When the (100) facet of Au3In (I4/mmm) (thickness t = 8.3 Å) is calculated with PBE+D3(BJ), the WF is 4.47 eV.